r²SCAN+rVV10 gives the 180° domain wall on (10-10) in wurtzite SiC (the zigzag inversion boundary IDB*, at -4% biaxial strain across the polar axis) a mean Si bond length inside a domain of 1.840 Å, a lav(Si), domain wall of 1.827 Å and an average Si bond length at the saddle point of domain-wall motion of 1.817 Å.